La2PI2 [P-3m1, no. 164] by r2SCAN+rVV10 => cell volume per atom 35 Å3/atom